DFT results

- amorphous Ga-Zn-O with Ga:Zn = 1:5, Zn atom (bonded to 4 O; 2.96 Å from the defect) at an O vacancy holding one H (charge -1; as H on metal; the missing O was bonded to 4 Zn; nearest metals Zn at 1.6 Å, Zn at 1.7 Å, Zn at 1.7 Å, Zn at 2.2 Å and Zn at 3.5 Å): HSE06 on r2SCAN geometries (remark: such values missed their lab check; a learned potential made the glass; metals trap two of the electrons, and in HSE06 such forms are almost never as stable as charge +1) quadrupole coupling C_Q of ⁶⁷Zn 32.4 MHz
- amorphous In-Zn-O with In:Zn = 1:5, Zn atom (bonded to 4 O; 3.10 Å from the defect) at interstitial H (charge -1; as a hydroxyl; nearest metals Zn at 2.4 Å, Zn at 2.4 Å, In at 2.6 Å, Zn at 2.7 Å and In at 2.9 Å): LAK on r2SCAN geometries (remark: such values missed their lab check; a learned potential made the glass; it may ionize in a larger cell; metals trap two of the electrons, and in HSE06 such forms are almost never as stable as charge +1) quadrupole coupling C_Q of ⁶⁷Zn 21.8 MHz